Relaxed structures from a DFT study of interstitial H at the As core of the perfect 60° dislocation in GaAs (F-43m)

They can include metastable forms and reference structures, such as a clean host or a free molecule. Learned potentials proposed many of the starting structures, and made any amorphous part.

The defect in the dipole's cell (As288Ga288H), relaxed in r2SCAN:
577
Lattice="18.9511 -19.7375 -0.8986 22.6495 19.7375 0.508 0 0 16.0337" pbc="T T T"
As 24.84 -0.44 -0.225
As 23.031 -3.719 0.024
Ga 18.343 -2.886 0.022
Ga 25.334 -2.877 0.02
Ga 23.193 -6.183 0.147
As 16.098 -3.75 0.131
As 20.65 -16.877 0.206
Ga 23.044 -16.058 0.209
As 23.199 -13.583 0.233
Ga 25.561 -12.783 0.244
As 25.614 -10.288 0.227
Ga 20.939 -9.465 0.228
As 20.886 -7.003 0.176
As 27.961 -6.922 0.201
Ga 16.272 -6.19 0.249
As 30.339 -3.441 0.188
Ga 16.125 -16.038 0.268
As 16.28 -13.583 0.333
Ga 18.589 -12.753 0.269
As 18.634 -10.297 0.279
Ga 27.955 -9.439 0.255
Ga 30.302 -5.998 0.267
Ga 14.068 -9.454 0.408
As 14.003 -7.025 0.431
As 11.787 -10.275 0.521
Ga 11.638 -2.977 0.46
Ga 32.87 -2.743 0.493
As 11.071 -0.613 0.465
Ga 9.473 -6.381 0.619
As 7.155 -7.05 0.727
As 9.478 -4.002 0.719
As 40.392 -0.443 0.656
As 33.494 -0.32 0.743
Ga 35.901 0.445 0.693
As 36.461 2.868 0.839
Ga 5.148 -2.855 0.87
Ga 7.917 0.353 0.911
As 5.527 -0.413 1
Ga 1.16 0.431 1.037
Ga 32.144 3.976 1.01
Ga 34.449 7.056 0.966
As 8.81 2.713 1.088
As 29.907 3.117 1.145
As 32.137 6.365 1.064
Ga 11.378 3.439 1.236
As 11.319 5.996 1.233
Ga 27.567 7.076 1.239
Ga 29.816 10.283 1.164
Ga 13.66 6.917 1.316
As 13.66 9.439 1.266
As 27.524 9.494 1.256
Ga 16.004 10.266 1.342
Ga 22.975 10.277 1.347
As 16.059 12.754 1.349
Ga 25.322 13.586 1.336
Ga 25.455 3.74 1.411
As 18.418 6.149 1.4
As 25.32 6.184 1.351
Ga 20.721 6.978 1.398
As 20.672 9.44 1.371
As 23.02 12.733 1.375
Ga 18.416 13.551 1.391
As 25.481 16.035 1.413
As 14.472 -0.532 1.55
As 16.281 2.832 1.451
As 23.222 2.854 1.502
Ga 18.578 3.682 1.484
As 18.603 16.016 1.452
Ga 20.973 16.856 1.457
Ga 16.709 0.382 1.687
Ga 23.64 0.416 1.735
As 21.389 -0.448 1.756
As 28.283 -0.36 1.772
As 19.533 -3.723 2.042
Ga 21.81 -2.89 1.996
As 26.613 -3.662 2.067
Ga 14.941 -2.912 2.124
Ga 28.955 -2.775 2.122
Ga 30.271 0.91 2.065
Ga 19.545 -16.039 2.22
Ga 22.051 -12.751 2.237
As 22.103 -10.283 2.231
Ga 24.433 -9.466 2.222
As 17.431 -7.018 2.245
As 24.399 -6.988 2.165
Ga 19.71 -6.178 2.17
Ga 26.723 -6.144 2.185
As 17.201 -16.89 2.258
As 19.719 -13.579 2.264
Ga 15.186 -12.724 2.35
As 29.118 -10.302 2.275
Ga 17.493 -9.464 2.285
As 31.477 -6.889 2.303
As 15.204 -10.287 2.387
Ga 33.853 -6.125 2.45
Ga 10.645 -9.497 2.549
Ga 12.86 -6.201 2.455
As 12.728 -3.77 2.477
As 34.007 -3.64 2.504
As 10.614 -7.095 2.613
Ga 36.439 -2.866 2.566
Ga 6.045 -6.211 2.749
Ga 8.427 -3.174 2.741
As 36.952 -0.434 2.686
Ga 39.331 0.416 2.673
Ga 32.568 0.733 2.791
As 6.104 -3.798 2.866
Ga 35.466 3.794 2.862
As 35.544 6.217 2.948
As 8.435 -0.751 2.978
As 2.215 -0.432 3.032
As 33.175 3.088 2.983
Ga 4.604 0.366 3.148
As 5.221 2.811 3.107
Ga 7.672 3.581 3.096
As 7.772 6.088 3.148
Ga 31.003 7.128 3.091
As 30.972 9.53 3.149
Ga 28.767 3.912 3.166
As 28.725 6.319 3.228
Ga 10.138 6.917 3.198
Ga 12.493 10.319 3.248
As 12.733 2.772 3.293
As 14.91 6.15 3.346
As 24.11 9.448 3.346
Ga 26.39 10.297 3.276
As 26.405 12.725 3.326
H 6.98 -0.811 3.354
As 26.607 2.914 3.423
Ga 15.044 3.672 3.407
As 21.889 6.154 3.41
Ga 17.231 6.978 3.39
Ga 24.166 7.001 3.359
As 17.189 9.452 3.356
Ga 19.515 10.265 3.375
As 19.566 12.728 3.394
Ga 21.892 13.559 3.389
Ga 24.401 16.877 3.434
Ga 13.438 0.35 3.524
As 19.783 2.851 3.519
Ga 22.053 3.699 3.491
As 22.07 16.015 3.453
As 17.94 -0.445 3.749
Ga 20.193 0.404 3.719
Ga 27.055 0.497 3.724
As 24.838 -0.436 3.784
As 23.028 -3.716 4.03
Ga 18.358 -2.881 4.027
Ga 25.332 -2.874 4.027
As 16.12 -3.755 4.132
As 20.655 -16.879 4.213
Ga 23.049 -16.049 4.203
As 23.2 -13.577 4.238
Ga 25.564 -12.785 4.245
As 25.616 -10.29 4.234
Ga 20.938 -9.463 4.232
As 20.885 -7.002 4.18
As 27.961 -6.925 4.214
Ga 16.283 -6.192 4.25
Ga 23.192 -6.181 4.153
As 30.337 -3.44 4.197
Ga 16.125 -16.038 4.274
As 16.281 -13.582 4.338
Ga 18.589 -12.75 4.273
As 18.633 -10.293 4.282
Ga 27.957 -9.445 4.272
Ga 30.301 -5.998 4.278
Ga 14.074 -9.463 4.403
As 14.017 -7.038 4.418
As 11.791 -10.276 4.527
Ga 11.667 -2.915 4.547
Ga 32.869 -2.742 4.502
Ga 9.49 -6.301 4.641
As 11.511 -0.472 4.62
As 7.176 -7.015 4.73
As 40.396 -0.442 4.671
As 33.492 -0.32 4.75
Ga 35.9 0.444 4.701
As 9.483 -3.898 4.752
As 36.461 2.868 4.846
Ga 5.067 -2.823 4.887
Ga 9.285 0.409 4.942
Ga 32.143 3.976 5.017
Ga 34.449 7.055 4.972
As 5.698 -0.505 5.125
Ga 1.167 0.425 5.051
As 8.999 2.842 5.089
As 32.137 6.365 5.071
As 29.907 3.117 5.153
Ga 11.427 3.643 5.219
As 11.351 6.125 5.22
Ga 27.573 7.088 5.25
Ga 29.829 10.311 5.174
Ga 13.693 6.961 5.328
As 13.676 9.469 5.278
As 27.536 9.509 5.265
Ga 25.307 13.566 5.347
Ga 25.457 3.745 5.421
As 18.418 6.155 5.413
As 25.325 6.192 5.361
Ga 20.72 6.98 5.41
As 20.668 9.438 5.382
Ga 16.016 10.281 5.354
Ga 22.969 10.271 5.358
As 23.008 12.722 5.387
As 16.066 12.765 5.361
Ga 18.422 13.557 5.403
As 25.446 16.002 5.426
As 16.294 2.83 5.463
As 23.224 2.858 5.514
Ga 18.582 3.693 5.501
As 18.608 16.02 5.465
Ga 20.979 16.858 5.472
As 14.656 -0.512 5.636
Ga 23.638 0.418 5.747
As 21.386 -0.445 5.774
As 28.281 -0.36 5.78
Ga 16.84 0.403 5.772
Ga 21.812 -2.887 6.006
As 19.538 -3.724 6.051
As 26.61 -3.661 6.075
Ga 14.994 -2.909 6.138
Ga 28.953 -2.775 6.13
Ga 30.268 0.91 6.073
Ga 19.544 -16.036 6.221
Ga 22.05 -12.748 6.241
As 22.101 -10.28 6.238
Ga 24.432 -9.466 6.228
As 24.397 -6.988 6.172
Ga 19.712 -6.178 6.177
Ga 26.721 -6.143 6.195
As 17.201 -16.888 6.266
As 19.717 -13.575 6.269
As 29.121 -10.316 6.297
Ga 17.494 -9.463 6.291
As 17.433 -7.019 6.252
As 31.476 -6.89 6.314
Ga 15.186 -12.724 6.354
As 15.205 -10.288 6.391
Ga 10.645 -9.494 6.549
Ga 12.892 -6.247 6.45
Ga 33.851 -6.126 6.461
As 12.799 -3.833 6.469
As 34.005 -3.64 6.514
As 10.623 -7.091 6.612
Ga 36.437 -2.866 6.576
As 36.95 -0.433 6.695
Ga 12.623 0.222 6.745
Ga 39.33 0.417 6.684
Ga 6.076 -6.194 6.762
As 6.134 -3.771 6.84
Ga 8.428 -3.048 6.793
Ga 32.565 0.733 6.797
Ga 35.465 3.794 6.868
Ga 4.579 0.376 7.039
As 33.175 3.088 6.99
As 35.544 6.217 6.954
As 9.082 -0.702 7.125
As 2.196 -0.431 7.069
As 5.222 2.812 7.091
Ga 7.685 3.567 7.104
As 7.777 6.077 7.142
Ga 31.004 7.128 7.098
As 12.615 2.713 7.192
Ga 28.768 3.912 7.174
As 28.726 6.319 7.236
Ga 10.148 6.894 7.232
As 30.973 9.531 7.155
Ga 12.492 10.316 7.263
Ga 26.398 10.309 7.285
As 26.427 12.741 7.333
As 26.607 2.914 7.432
Ga 14.978 3.567 7.41
As 14.875 6.08 7.353
As 21.891 6.157 7.42
Ga 17.199 6.941 7.404
Ga 24.169 7.006 7.369
As 17.175 9.426 7.367
As 24.117 9.454 7.354
Ga 19.502 10.25 7.387
As 19.56 12.717 7.406
Ga 21.886 13.553 7.403
Ga 24.399 16.875 7.447
As 19.784 2.848 7.532
Ga 22.053 3.701 7.503
As 22.068 16.011 7.472
Ga 27.054 0.497 7.733
As 17.98 -0.451 7.819
As 24.836 -0.436 7.796
Ga 20.219 0.405 7.762
As 23.028 -3.716 8.04
Ga 18.362 -2.894 8.041
Ga 25.332 -2.874 8.037
As 20.65 -16.873 8.218
Ga 23.047 -16.047 8.191
As 23.198 -13.576 8.241
Ga 25.566 -12.791 8.243
As 25.615 -10.293 8.238
Ga 20.936 -9.46 8.24
As 20.883 -6.999 8.19
As 27.96 -6.926 8.223
Ga 23.19 -6.181 8.162
As 16.125 -3.764 8.169
As 30.335 -3.442 8.206
Ga 16.123 -16.035 8.28
As 16.279 -13.579 8.345
Ga 18.587 -12.746 8.279
As 18.631 -10.291 8.29
Ga 27.956 -9.445 8.282
Ga 16.29 -6.194 8.262
Ga 30.3 -5.999 8.287
Ga 14.079 -9.474 8.414
As 14.028 -7.054 8.434
As 11.79 -10.276 8.529
Ga 11.684 -2.992 8.484
Ga 32.866 -2.743 8.51
As 11.188 -0.616 8.461
Ga 9.478 -6.337 8.642
As 7.168 -7.041 8.741
As 9.483 -3.953 8.744
As 40.383 -0.441 8.688
Ga 35.892 0.446 8.707
As 33.486 -0.32 8.757
Ga 5.171 -2.863 8.882
As 36.459 2.868 8.853
Ga 32.144 3.975 9.025
Ga 34.449 7.055 8.978
As 5.683 -0.44 9.063
Ga 1.149 0.434 9.068
Ga 8.101 0.362 9.07
As 8.824 2.747 9.144
As 32.137 6.363 9.078
As 29.908 3.115 9.16
Ga 11.368 3.404 9.231
As 11.322 5.973 9.242
Ga 29.822 10.291 9.182
Ga 13.653 6.901 9.328
Ga 27.569 7.08 9.258
As 13.658 9.428 9.283
As 27.529 9.499 9.274
Ga 25.456 3.742 9.431
As 18.403 6.127 9.419
As 25.322 6.187 9.37
Ga 20.707 6.967 9.417
As 20.668 9.432 9.39
Ga 15.999 10.258 9.36
Ga 22.972 10.274 9.365
As 16.056 12.749 9.369
As 23.024 12.731 9.394
Ga 18.413 13.548 9.412
Ga 25.329 13.586 9.352
As 25.497 16.037 9.431
As 14.447 -0.648 9.504
As 16.243 2.778 9.469
As 23.223 2.854 9.523
Ga 18.539 3.654 9.5
As 18.601 16.014 9.476
Ga 20.97 16.856 9.484
Ga 16.632 0.309 9.739
As 21.401 -0.449 9.803
As 28.282 -0.361 9.788
Ga 23.648 0.417 9.767
Ga 21.814 -2.893 10.022
As 19.539 -3.727 10.07
As 26.611 -3.663 10.085
Ga 28.953 -2.776 10.139
Ga 30.27 0.908 10.082
Ga 19.538 -16.026 10.225
Ga 22.047 -12.743 10.245
As 22.099 -10.277 10.245
Ga 24.431 -9.467 10.233
As 24.396 -6.988 10.18
Ga 19.713 -6.18 10.193
Ga 26.721 -6.144 10.203
Ga 14.978 -2.91 10.184
As 17.195 -16.884 10.272
As 19.714 -13.568 10.277
As 29.121 -10.335 10.299
Ga 17.494 -9.466 10.304
As 17.433 -7.023 10.268
As 31.473 -6.9 10.32
Ga 15.187 -12.726 10.367
As 15.205 -10.292 10.405
Ga 12.878 -6.261 10.455
Ga 33.847 -6.132 10.467
As 12.779 -3.859 10.462
As 34 -3.644 10.521
Ga 10.642 -9.511 10.557
As 10.615 -7.114 10.617
Ga 36.43 -2.868 10.584
As 36.933 -0.433 10.703
Ga 39.305 0.423 10.688
Ga 6.075 -6.205 10.768
Ga 8.465 -3.09 10.796
Ga 32.565 0.734 10.807
As 6.16 -3.776 10.867
Ga 35.466 3.794 10.877
As 33.175 3.087 10.998
As 35.544 6.216 10.96
As 9.057 -0.723 11.086
As 2.25 -0.421 11.051
Ga 4.642 0.421 11.072
As 5.201 2.853 11.11
Ga 7.646 3.617 11.138
Ga 31.003 7.119 11.106
Ga 28.769 3.907 11.183
As 7.763 6.106 11.164
As 28.724 6.313 11.245
Ga 10.148 6.868 11.227
As 30.969 9.519 11.164
As 12.675 2.65 11.281
Ga 12.488 10.303 11.267
Ga 26.395 10.305 11.292
As 26.426 12.74 11.341
Ga 13.202 0.153 11.398
As 26.608 2.91 11.44
Ga 14.979 3.608 11.415
As 14.879 6.1 11.359
As 21.885 6.15 11.426
Ga 17.204 6.948 11.407
Ga 24.163 7.002 11.376
As 17.178 9.429 11.373
As 24.114 9.451 11.362
Ga 19.505 10.253 11.393
As 19.566 12.721 11.411
Ga 21.895 13.558 11.406
Ga 24.422 16.883 11.447
As 19.767 2.841 11.533
Ga 22.04 3.693 11.507
As 22.085 16.016 11.472
Ga 27.061 0.495 11.745
As 17.912 -0.464 11.779
As 24.845 -0.439 11.809
Ga 20.167 0.396 11.755
Ga 25.334 -2.877 12.048
As 23.031 -3.721 12.053
Ga 18.351 -2.892 12.056
As 20.636 -16.868 12.223
Ga 23.019 -16.027 12.213
As 25.611 -10.281 12.249
As 20.885 -7.004 12.203
As 27.961 -6.931 12.228
Ga 23.192 -6.185 12.173
As 16.122 -3.785 12.177
As 30.335 -3.444 12.213
Ga 16.124 -16.034 12.292
As 23.191 -13.562 12.251
Ga 25.556 -12.77 12.261
Ga 18.587 -12.748 12.293
As 18.63 -10.292 12.304
Ga 20.937 -9.465 12.253
Ga 27.959 -9.453 12.285
Ga 16.282 -6.214 12.281
Ga 30.3 -6.003 12.293
As 16.278 -13.578 12.36
Ga 14.074 -9.476 12.428
As 14.015 -7.056 12.445
As 11.156 -0.63 12.4
As 11.789 -10.286 12.538
Ga 11.647 -3.01 12.463
Ga 32.864 -2.744 12.518
Ga 9.475 -6.363 12.647
As 7.162 -7.049 12.749
As 40.382 -0.439 12.673
Ga 35.89 0.448 12.721
As 9.469 -3.981 12.767
As 33.484 -0.32 12.769
Ga 5.162 -2.862 12.894
As 36.46 2.87 12.864
Ga 1.144 0.438 13.038
Ga 32.144 3.972 13.034
Ga 34.449 7.047 12.987
As 5.691 -0.446 13.083
Ga 8.132 0.327 13.066
As 8.821 2.738 13.139
As 32.137 6.359 13.088
As 29.909 3.111 13.169
Ga 11.366 3.423 13.242
Ga 29.818 10.283 13.189
As 11.321 5.982 13.254
Ga 13.654 6.905 13.338
Ga 27.567 7.076 13.265
As 13.658 9.43 13.292
As 27.525 9.495 13.281
Ga 25.453 3.739 13.436
As 18.407 6.137 13.427
As 25.319 6.184 13.376
Ga 20.711 6.972 13.424
As 20.669 9.435 13.397
Ga 16 10.259 13.367
Ga 22.972 10.275 13.373
As 16.058 12.749 13.374
As 23.023 12.732 13.401
Ga 18.415 13.549 13.416
Ga 25.329 13.584 13.361
As 25.493 16.035 13.438
As 16.253 2.815 13.474
As 23.22 2.852 13.526
Ga 18.555 3.668 13.51
As 18.604 16.015 13.478
Ga 20.975 16.857 13.481
As 14.423 -0.559 13.617
Ga 16.663 0.364 13.722
As 21.385 -0.453 13.79
As 28.286 -0.363 13.799
Ga 23.636 0.414 13.765
Ga 21.81 -2.894 14.028
As 19.534 -3.728 14.077
As 26.614 -3.663 14.092
Ga 14.935 -2.931 14.138
Ga 28.955 -2.777 14.148
Ga 30.271 0.908 14.098
Ga 19.542 -16.034 14.244
Ga 24.431 -9.466 14.249
As 24.398 -6.989 14.191
Ga 19.71 -6.182 14.201
Ga 26.722 -6.144 14.208
As 17.199 -16.888 14.283
As 19.716 -13.575 14.289
Ga 22.049 -12.75 14.266
As 22.101 -10.283 14.259
As 29.121 -10.329 14.308
Ga 17.492 -9.468 14.318
As 17.431 -7.025 14.284
As 31.475 -6.896 14.328
Ga 15.185 -12.721 14.38
As 15.2 -10.284 14.422
Ga 12.869 -6.247 14.465
Ga 33.849 -6.129 14.473
As 12.739 -3.834 14.467
As 34.004 -3.642 14.527
Ga 10.644 -9.52 14.565
As 10.616 -7.125 14.624
Ga 36.435 -2.866 14.588
As 36.949 -0.434 14.708
Ga 39.328 0.418 14.695
Ga 6.073 -6.208 14.776
Ga 8.447 -3.093 14.805
Ga 32.567 0.735 14.821
As 6.146 -3.78 14.879
Ga 35.466 3.796 14.888
As 2.185 -0.421 15.034
Ga 4.535 0.439 15.028
As 33.176 3.089 15.009
As 35.543 6.219 14.974
As 9.033 -0.727 15.1
As 5.19 2.852 15.107
Ga 7.647 3.62 15.133
Ga 31.001 7.118 15.114
Ga 28.767 3.906 15.19
As 7.76 6.109 15.168
Ga 10.144 6.874 15.237
As 30.968 9.518 15.172
As 12.672 2.695 15.303
As 28.723 6.312 15.252
Ga 12.489 10.309 15.274
Ga 26.395 10.305 15.301
As 26.606 2.91 15.446
Ga 14.998 3.619 15.436
As 14.883 6.108 15.37
As 21.89 6.153 15.433
Ga 17.21 6.954 15.417
Ga 24.167 7.003 15.383
As 17.179 9.433 15.381
As 24.115 9.452 15.369
Ga 19.507 10.255 15.4
As 19.563 12.721 15.418
As 26.423 12.739 15.351
Ga 21.89 13.557 15.413
Ga 13.1 0.222 15.492
As 19.78 2.848 15.539
Ga 22.051 3.697 15.514
As 22.075 16.014 15.476
Ga 24.408 16.877 15.453
Ga 20.179 0.401 15.747
Ga 27.056 0.494 15.749
As 17.921 -0.453 15.765
